* Mg2NF (I4_1/amd, No. 141), (001)-oriented surface, 7.5 Å slab: HSE12s calculated lowest direct band-gap energy E_dir 3.223 eV
* Ba12AlZn2 (I4/m, No. 87): r²SCAN+SOC calculated Eg 0.00 eV
* U2SbN2 (P-3m1): GGA-PBEsol D(E) averaged from about 0.4 eV below to about 0.4 eV above EF 1.772 states/eV per atom, spin polarisation of the electronic states near the Fermi level 60.18 %, highest spin moment of any atom 1.089 μ_B
* MnAl5 (P2_1/m, No. 11), Pb substitutional on Al (PbAl) (site 4 of 4), 1/30 substitution: LDA D(E) averaged from about 0.4 eV below to about 0.4 eV above EF 0.522 states/eV per atom
* Sr4Bi2O (P2_1/m, No. 11), neutral Sr vacancy (VSr) (site 2 of 3), supercell size: 28 atoms, reference: pure elements: GGA-PBEsol defect formation enthalpy ΔHf 3.41 eV
* Sc3PdO (Cmcm, No. 63): r²SCAN+rVV10 D(E) averaged from about 0.4 eV below to about 0.4 eV above EF 0.749 states/eV per atom
* zinc-blende CdS, Te substitutional on Cd (TeCd), 1/16 substitution: r²SCAN lattice parameter along the a axis 5.920 Å, average distance from the impurity site to the 4 nearest atoms 2.856 Å, relative change in mean atomic volume 1.866 %
* Mg3HfAu4 (P4/mmm, No. 123), (110)-oriented surface, 6.9 Å slab: r²SCAN+SOC D(E) averaged from about 0.2 eV below to about 0.2 eV above EF 0.482 states/eV per atom
* Ti2RuZn (P4/mmm, No. 123), Al substitutional on Zn (AlZn), 1/8 substitution: r²SCAN D(E) averaged from about 0.4 eV below to about 0.4 eV above EF 0.504 states/eV per atom
* Rb2KAu3Bi2 (R-3m), neutral Bi interstitial, 32-atom cell: GGA-PBEsol calculated gap between the highest occupied and lowest unoccupied levels 0.000 eV
* Sn4Ge3 (P1, No. 1), neutral Ge vacancy (VGe) (site 5 of 6), cell size N_atoms = 28: GGA-PBEsol D(E) averaged from about 0.4 eV below to about 0.4 eV above EF 0.294 states/eV per atom
* Y3Ag2Ga (C2/m, No. 12): HISS calculated Eg 0.00 eV